Computed values

Crystal  System  Theory  Remark  Result
W (110), bare  inhibitor layer of hexanethiol (bound by HexSH → C6H13S* + ½ H2), 1.48 nm² cell  RPBE//r2SCAN+rVV10  r2SCAN+rVV10 missed its lab check on layers' densities and losses  differential adsorption reaction energy per molecule, 0 → 0.7 molecules/nm² (negative = exothermic) -1.42 eV; differential adsorption reaction energy per molecule, 0.7 → 1.3 molecules/nm² (negative = exothermic) -1.51 eV; differential adsorption reaction energy per molecule, 1.3 → 2 molecules/nm² (negative = exothermic) -1.08 eV; differential adsorption reaction energy per molecule, 2 → 2.7 molecules/nm² (negative = exothermic) -1.16 eV; differential adsorption reaction energy per molecule, 2.7 → 3.4 molecules/nm² (negative = exothermic) -1.74 eV; differential adsorption reaction energy per molecule, 3.4 → 4 molecules/nm² (negative = exothermic) -1.11 eV
clean α-Al₂O₃(0001) surface  ordered monolayer of the phosphonic acid C8H19O3P (R-PO(OH)2 → RPO3H* + H*, R = octyl, H* on a surface anion)  rev-vdW-DF2  not checked against measurements; a small difference, which magnifies errors; at one density or more, protons moved, so the layer isn't quite the equation's product; at one density or more, includes a rearrangement of the surface  differential reaction energy per molecule from 2.56 to 3.41 molecules/nm² (negative = favorable) -2.0 eV; differential reaction energy per molecule from 3.41 to 5.11 molecules/nm² (negative = favorable) -3.6 eV
methylated a-SiO₂ (SiOCH model) with 2.8 Si-CH₃ and 1.4 OH per nm²  inhibitor layer of CF3COOH (bound by CF3COOH + OH* → C2O2F3* + H2O), 1.45 nm² cell  ωB97M-V//r2SCAN+rVV10  r2SCAN+rVV10 missed its lab check on layers' densities and losses; another form might fill its gaps; one patch of a glass that a learned potential made; the slab may have a lower form; this layer may not form  differential adsorption reaction energy per molecule, 0 → 0.7 molecules/nm² (negative = exothermic) -0.07 eV; differential adsorption reaction energy per molecule, 0.7 → 1.4 molecules/nm² (negative = exothermic) 0.81 eV
bare C54-TiSi2(001)  inhibitor layer of butanal (bound by butanal → C4H7O* + H*), 1.57 nm² cell  RPBE//r2SCAN+rVV10  r2SCAN+rVV10 missed its lab check on layers' densities and losses; the slab has a lower form  differential adsorption reaction energy per molecule, 1.3 → 1.9 molecules/nm² (negative = exothermic) -0.14 eV; differential adsorption reaction energy per molecule, 1.9 → 2.6 molecules/nm² (negative = exothermic) 0.21 eV; differential adsorption reaction energy per molecule, 2.6 → 3.2 molecules/nm² (negative = exothermic) 0.02 eV; differential adsorption reaction energy per molecule, 3.2 → 3.8 molecules/nm² (negative = exothermic) 1.00 eV; differential adsorption reaction energy per molecule, 3.8 → 4.5 molecules/nm² (negative = exothermic) 1.46 eV
bare Ag(111)  ordered monolayer of the thiol C18H38S (R-SH → RS* + ½ H2, R = octadecyl)  BEEF-vdW on rev-vdW-DF2 geometries  not checked against measurements; without the metal adatoms that real thiolates bind; a small difference, which magnifies errors  differential reaction energy per molecule from 3.97 to 4.63 molecules/nm² (negative = favorable) -1.8 eV; differential reaction energy per molecule from 4.63 to 5.56 molecules/nm² (negative = favorable) -1.4 eV
Ru (0001), bare  inhibitor layer of methanesulfonic acid (bound by MeSO3H → CH3SO3* + ½ H2), 1.57 nm² cell  rev-vdW-DF2//r2SCAN+rVV10  r2SCAN+rVV10 missed its lab check on layers' densities and losses  differential adsorption reaction energy per molecule, 3.8 → 4.4 molecules/nm² (negative = exothermic) -1.80 eV; differential adsorption reaction energy per molecule, 4.4 → 5.1 molecules/nm² (negative = exothermic) -1.69 eV; differential adsorption reaction energy per molecule, 5.1 → 5.7 molecules/nm² (negative = exothermic) -0.95 eV; differential adsorption reaction energy per molecule, 5.7 → 6.3 molecules/nm² (negative = exothermic) 1.10 eV
bare rutile SnO2(110)  ordered monolayer of the thiol C4H10S (R-SH → RS* + H*, R = butyl, H* on a surface anion)  BEEF-vdW on rev-vdW-DF2 geometries  not checked against measurements; sensitive to the slab's thickness; a small difference, which magnifies errors  differential reaction energy per molecule from 2.33 to 3.11 molecules/nm² (negative = favorable) -1.3 eV
clean TiN(100)  ordered monolayer of the thiol C4H10S (R-SH → RS* + ½ H2, R = butyl)  optB88-vdW on rev-vdW-DF2 geometries  not checked against measurements; a small difference, which magnifies errors  differential reaction energy per molecule from 3.20 to 3.74 molecules/nm² (negative = favorable) -1.3 eV; differential reaction energy per molecule from 3.74 to 4.48 molecules/nm² (negative = favorable) -1.7 eV
a-HfO₂ (6.7 OH/nm²)  inhibitor layer of aniline (bound by aniline + OH* → C6H6N* + H2O), 1.19 nm² cell  optB88-vdW//r2SCAN+rVV10  r2SCAN+rVV10 missed its lab check on layers' densities and losses; one patch of a glass that a learned potential made  differential adsorption reaction energy per molecule, 0 → 0.8 molecules/nm² (negative = exothermic) 0.24 eV; differential adsorption reaction energy per molecule, 0.8 → 1.7 molecules/nm² (negative = exothermic) 0.17 eV; differential adsorption reaction energy per molecule, 1.7 → 2.5 molecules/nm² (negative = exothermic) 0.20 eV; differential adsorption reaction energy per molecule, 2.5 → 3.3 molecules/nm² (negative = exothermic) 0.17 eV
bare monoclinic ZrO₂(-111) substrate  ordered monolayer of the carboxylic acid C7H6O2 (R-COOH → RCOO* + H*, R = phenyl, H* on a surface anion)  optB88-vdW on rev-vdW-DF2 geometries  not checked against measurements; a small difference, which magnifies errors  differential reaction energy per molecule from 2.25 to 4.51 molecules/nm² (negative = favorable) -2.1 eV
bare (110)-oriented molybdenum surface  ordered monolayer of the carboxylic acid C9H18O2 (R-COOH → RCOO* + ½ H2, R = octyl)  r2SCAN+rVV10 on rev-vdW-DF2 geometries  not checked against measurements; a small difference, which magnifies errors; at one density or more, a carboxylate has bent over, and binds through its carbon too  differential reaction energy per molecule from 3.58 to 4.09 molecules/nm² (negative = favorable) -2.4 eV; differential reaction energy per molecule from 4.09 to 4.77 molecules/nm² (negative = favorable) -3.1 eV
amorphous Si₃N₄ with 4.3×10¹⁴ cm⁻² NH₂ and 4.3×10¹⁴ cm⁻² NH  inhibitor layer of butanethiol (bound by BuSH + NH2* → C4H9S* + NH3), 1.16 nm² cell  r2SCAN+rVV10  this method missed its lab check on layers' densities and losses; one patch of a glass that a learned potential made; the slab has a lower form; this layer may not form  differential adsorption reaction energy per molecule, 0 → 0.9 molecules/nm² (negative = exothermic) -0.37 eV; differential adsorption reaction energy per molecule, 0.9 → 1.7 molecules/nm² (negative = exothermic) -0.35 eV; differential adsorption reaction energy per molecule, 1.7 → 2.6 molecules/nm² (negative = exothermic) -0.41 eV; differential adsorption reaction energy per molecule, 2.6 → 3.4 molecules/nm² (negative = exothermic) 0.14 eV
pristine (101) face of TiO₂ in the anatase structure  ordered monolayer of the sulfonic acid C4H10O3S (R-SO3H → RSO3* + H*, R = butyl, H* on a surface anion)  optB88-vdW on rev-vdW-DF2 geometries  not checked against measurements; a small difference, which magnifies errors  differential reaction energy per molecule from 2.58 to 3.45 molecules/nm² (negative = favorable) -2.2 eV; differential reaction energy per molecule from 3.45 to 5.17 molecules/nm² (negative = favorable) -1.3 eV
Cu (111), bare  inhibitor layer of 1,3-dimethylimidazol-2-ylidene (bound by IMe → C5H7N2* + ½ H2), 1.48 nm² cell  r2SCAN+rVV10  this method missed its lab check on layers' densities and losses  differential adsorption reaction energy per molecule, 0 → 0.7 molecules/nm² (negative = exothermic) -1.26 eV; differential adsorption reaction energy per molecule, 0.7 → 1.3 molecules/nm² (negative = exothermic) -1.20 eV; differential adsorption reaction energy per molecule, 1.3 → 2 molecules/nm² (negative = exothermic) -1.09 eV; differential adsorption reaction energy per molecule, 2 → 2.7 molecules/nm² (negative = exothermic) -0.99 eV; differential adsorption reaction energy per molecule, 2.7 → 3.4 molecules/nm² (negative = exothermic) -0.56 eV; differential adsorption reaction energy per molecule, 3.4 → 4 molecules/nm² (negative = exothermic) -0.39 eV
bare wurtzite ZnO(10-10)  ordered monolayer of the thiol C10H5F17S (R-SH → RS* + H*, R = 1H,1H,2H,2H-perfluorodecyl, H* on a surface anion)  BEEF-vdW on rev-vdW-DF2 geometries  not checked against measurements; a small difference, which magnifies errors  differential reaction energy per molecule from 1.99 to 2.39 molecules/nm² (negative = favorable) -2.5 eV; differential reaction energy per molecule from 2.39 to 2.98 molecules/nm² (negative = favorable) -2.7 eV
Ge(100)-(2×1), with one H on each dimer atom  inhibitor layer of (dimethylamino)trimethylsilane (bound by SiMe3(NMe2) + H* → SiC3H9* + C2H7N), 1.28 nm² cell  ωB97M-V//r2SCAN+rVV10  r2SCAN+rVV10 missed its lab check on layers' densities and losses; this layer may not form  differential adsorption reaction energy per molecule, 0 → 0.8 molecules/nm² (negative = exothermic) -0.12 eV; differential adsorption reaction energy per molecule, 0.8 → 1.6 molecules/nm² (negative = exothermic) -0.14 eV; differential adsorption reaction energy per molecule, 1.6 → 2.3 molecules/nm² (negative = exothermic) 0.11 eV
Pt (111), bare  inhibitor layer of 3-hexyne (bound by hexyne → C6H9* + ½ H2), 1.67 nm² cell  RPBE//r2SCAN+rVV10  r2SCAN+rVV10 missed its lab check on layers' densities and losses  differential adsorption reaction energy per molecule, 0 → 0.6 molecules/nm² (negative = exothermic) -0.88 eV; differential adsorption reaction energy per molecule, 0.6 → 1.2 molecules/nm² (negative = exothermic) -0.67 eV; differential adsorption reaction energy per molecule, 1.2 → 1.8 molecules/nm² (negative = exothermic) -0.34 eV; differential adsorption reaction energy per molecule, 1.8 → 2.4 molecules/nm² (negative = exothermic) 0.59 eV; differential adsorption reaction energy per molecule, 2.4 → 3 molecules/nm² (negative = exothermic) 1.76 eV; differential adsorption reaction energy per molecule, 3 → 3.6 molecules/nm² (negative = exothermic) 3.25 eV
a-Ta₂O₅ (4.7 OH/nm²)  inhibitor layer of ethanol (bound by EtOH + OH* → C2H5O* + H2O), 1.27 nm² cell  optB88-vdW//r2SCAN+rVV10  r2SCAN+rVV10 missed its lab check on layers' densities and losses; one patch of a glass that a learned potential made; the slab has a lower form  differential adsorption reaction energy per molecule, 0 → 0.8 molecules/nm² (negative = exothermic) -0.37 eV; differential adsorption reaction energy per molecule, 0.8 → 1.6 molecules/nm² (negative = exothermic) -0.43 eV; differential adsorption reaction energy per molecule, 1.6 → 2.4 molecules/nm² (negative = exothermic) -0.43 eV; differential adsorption reaction energy per molecule, 2.4 → 3.1 molecules/nm² (negative = exothermic) -0.34 eV; differential adsorption reaction energy per molecule, 3.1 → 3.9 molecules/nm² (negative = exothermic) -0.40 eV; differential adsorption reaction energy per molecule, 3.9 → 4.7 molecules/nm² (negative = exothermic) 0.09 eV
hydroxylated hexagonal La2O3(0001), with 10.0 OH per nm²  inhibitor layer of (dimethylamino)trimethylsilane (bound by SiMe3(NMe2) + H* → SiC3H9* + C2H7N), 1.20 nm² cell  HSE06-D3(BJ)//r2SCAN+rVV10  r2SCAN+rVV10 missed its lab check on layers' densities and losses; the slab has a lower form; this layer may not form  differential adsorption reaction energy per molecule, 0 → 0.8 molecules/nm² (negative = exothermic) -1.33 eV; differential adsorption reaction energy per molecule, 0.8 → 1.7 molecules/nm² (negative = exothermic) -1.36 eV; differential adsorption reaction energy per molecule, 1.7 → 2.5 molecules/nm² (negative = exothermic) -1.39 eV; differential adsorption reaction energy per molecule, 2.5 → 3.3 molecules/nm² (negative = exothermic) -0.13 eV
clean Cu₂O(111)  ordered monolayer of the phosphonic acid C10H6F17O3P (R-PO(OH)2 → RPO3H* + H*, R = 1H,1H,2H,2H-perfluorodecyl, H* on a surface anion)  optB88-vdW on rev-vdW-DF2 geometries  not checked against measurements; a non-stoichiometric surface may be more stable; a small difference, which magnifies errors; at one density or more, a proton has passed between the heads, so the equation gives their average form; at one density or more, includes a rearrangement of the surface; at one density or more, protons moved, so the layer isn't quite the equation's product  differential reaction energy per molecule from 1.61 to 2.15 molecules/nm² (negative = favorable) -3.7 eV
Cl-terminated Si(100)-(2×1), one Cl per surface dimer atom  inhibitor layer of butanethiol (bound by BuSH + Cl* → C4H9S* + HCl), 1.18 nm² cell  rev-vdW-DF2//r2SCAN+rVV10  r2SCAN+rVV10 missed its lab check on layers' densities and losses; this layer may not form  differential adsorption reaction energy per molecule, 0 → 0.8 molecules/nm² (negative = exothermic) 0.07 eV; differential adsorption reaction energy per molecule, 0.8 → 1.7 molecules/nm² (negative = exothermic) 0.05 eV; differential adsorption reaction energy per molecule, 1.7 → 2.5 molecules/nm² (negative = exothermic) -0.05 eV; differential adsorption reaction energy per molecule, 2.5 → 3.4 molecules/nm² (negative = exothermic) 0.06 eV; differential adsorption reaction energy per molecule, 3.4 → 4.2 molecules/nm² (negative = exothermic) 0.06 eV; differential adsorption reaction energy per molecule, 4.2 → 5.1 molecules/nm² (negative = exothermic) 0.35 eV
bare (110)-oriented tantalum surface  ordered monolayer of the phosphonic acid C8H19O3P (R-PO(OH)2 → RPO3H* + ½ H2, R = octyl)  rev-vdW-DF2  not checked against measurements; a small difference, which magnifies errors  differential reaction energy per molecule from 3.72 to 4.35 molecules/nm² (negative = favorable) -4.4 eV; differential reaction energy per molecule from 4.35 to 5.21 molecules/nm² (negative = favorable) -2.3 eV
bare (0001)-oriented cobalt surface  ordered monolayer of the phosphonic acid C11H25O3P (R-PO(OH)2 → RPO3H* + ½ H2, R = undecyl)  r2SCAN+rVV10 on rev-vdW-DF2 geometries  not checked against measurements; a small difference, which magnifies errors  differential reaction energy per molecule from 3.17 to 3.81 molecules/nm² (negative = favorable) -3.3 eV; differential reaction energy per molecule from 3.81 to 4.76 molecules/nm² (negative = favorable) -2.7 eV
bare NiSi(010), in the setting Pnma, whose b is the shortest axis  inhibitor layer of (dimethylamino)trimethylsilane (bound by SiMe3(NMe2) → SiC5H14N* + ½ H2), 1.13 nm² cell  RPBE//r2SCAN+rVV10  r2SCAN+rVV10 missed its lab check on layers' densities and losses; another form might fill its gaps; the full layer is bonded otherwise than a lone molecule; the slab has a lower form  differential adsorption reaction energy per molecule, 0 → 0.9 molecules/nm² (negative = exothermic) 0.18 eV; differential adsorption reaction energy per molecule, 0.9 → 1.8 molecules/nm² (negative = exothermic) 2.07 eV